Hf2Si2O5N2 in non-crystalline form, reaction Si-O + H2 → Si-H + H-O of one molecule with one Si-O bond, at one 1.61 Å bond picked for a low transition state, with the attacked Si bonded to 3 O and 1 N, and the leaving O to 1 Si and 1 Hf at an angle of 97° to the bond, in the product
functional: r2SCAN+rVV10
remark: a learned potential made the glass; other bonds change too; the attacked bond doesn't fully break
Bader charge of the attacked Si: 3.15 e
Bader charge of the leaving O: -1.45 e
Bader charge of the molecule's attacking H: -0.62 e
Bader charge of the transferred H: 0.64 e